Simulation summary

AgBS2 (space group No. 122), Sb-for-S substitution | r2SCAN, against HSE06's band edges | defect's donor level, below the conduction-band bottom 2.29 eV | defect's acceptor level, above the valence-band top 1.62 eV | defect's deepest level, from the nearer band edge 1.39 eV
stannite Cu2ZnSiTe4 (001) surface | the study of adsorption in HSE06+D4 (starting from r2SCAN's structures) | adsorption energy of S by HSE06+D4 0.52 eV
CaBe2P2 (10-11) surface (space group No. 164) | the study of adsorption in HSE06 (starting from r2SCAN's structures) | adsorption energy of O by HSE06 0.11 eV | adsorption energy of S by HSE06 -0.46 eV | adsorption energy of O less that of S by HSE06 0.57 eV
Ag2CdSiTe3S (space group No. 8) | DFT (r2SCAN) | formation energy -0.29 eV/atom
spinel Lu2CdSe4 | hybrid DFT (HSE06) | calculated band gap 1.52 eV
CaMoO4 (space group No. 141) | r2SCAN+rVV10 | bulk modulus 84 GPa [lab value: CaMoO4 (powellite, I41/a): bulk modulus = 81 GPa (single crystal, 298 K, adiabatic)]
Mn4FeGe (space group Cmmm), (010) surface | RPBE | adsorption energy of O by RPBE -0.98 eV | adsorption energy of C by RPBE 1.05 eV | adsorption energy of C less that of O by RPBE 2.03 eV
α-ThSi2-type LaSi2 (112) surface | DFT (r2SCAN) | surface energy 0.76 J/m2
LuRuB2 (100) surface (space group No. 62) | DFT-PBEsol | surface energy 2.80 J/m2
InVO4-III | DFT (r2SCAN) | depth of the self-trapped hole's level 1.23 eV | hole self-trapping energy 0.33 eV
Co14Cu (111) surface (space group No. 136) | DFT (r2SCAN) | surface energy 2.41 J/m2
Na2Pb3Br8 (space group R-3m), (20-25) surface | r2SCAN+rVV10 | surface energy 0.20 J/m2
Ti2Sn3O10 (space group No. 35), Cr-for-Ti substitution | the study of a defect in DD-RSH-CAM (with r2SCAN's lattice and size correction) | defect's donor level by DD-RSH-CAM, below the conduction-band bottom 3.44 eV | defect's acceptor level by DD-RSH-CAM, above the valence-band top 1.39 eV | defect's deepest level by DD-RSH-CAM, from the nearer band edge 1.55 eV
SrFe31 (space group No. 225) | DFT (r2SCAN) | bulk modulus 153 GPa
Y4Mg3In (space group No. 229) | DFT (r2SCAN) | shear modulus 30 GPa | Young's modulus 75 GPa
SrZnBi2 (space group No. 139), interstitial S | r2SCAN+rVV10 (remark: with the framework broken) | binding energy of one added S atom 0.39 eV
TmCoSi (space group No. 129) | DFT (r2SCAN) | elongation of the equilibrium shape 1 | flatness of the equilibrium shape 1.867 | share of the equilibrium shape on its main form of face 42 % | mean surface energy of the equilibrium shape 1.35 J/m² | formation energy of a 5 nm particle -0.546 eV per atom | sphericity of the equilibrium shape 0.87
CuGe2N3 (space group Cmc21) | DFT (r2SCAN) | magnetic moment 0.00 μB/atom
Al7Si16AsO48 (010) surface (space group No. 1) | r2SCAN+rVV10 | surface energy 0.13 J/m2
HfRhSi (space group Pnma), (001) surface | DFT (r2SCAN) | surface energy 2.39 J/m2
AgCuGa2O4 (space group No. 187) | DD-r2SCANH with spin-orbit coupling | excess of the least direct gap over the band gap by DD-r2SCANH 1.29 eV
LuNbC2 (space group No. 166) | r2SCAN, quasi-harmonic to first order | mean linear thermal expansion at 300 K by r2SCAN 8.0 10⁻⁶/K | mean linear thermal expansion from 300 to 1000 K by r2SCAN 9.1 10⁻⁶/K | mean Grüneisen parameter at 300 K by r2SCAN 2.04 | thermal pressure coefficient at 300 K by r2SCAN 5.18 MPa/K
CdGa4Sb4S (space group R3m) | r2SCAN+rVV10 | flatness of the equilibrium shape 1 | mean surface energy of the equilibrium shape 0.66 J/m²
CaGa2Te4 (space group No. 97) | hybrid DFT (HSE06) | calculated least direct gap 1.12 eV | calculated band gap with spin-orbit coupling 0.58 eV